Calculated properties

When antisite mixing between the sublattices of ruthenium monoaluminide (space group Pm-3m, cubic) (long-range order parameter 0.00, where 1 is ordered and 0 random) is calculated with GGA-PBEsol (remark: run without spin, though such a defect may be magnetic; a cell changed shape, which a film might not allow), the density of states at the Fermi level is 0.67 states/(eV atom) and the energy above the perfect crystal is 0.326 eV/atom.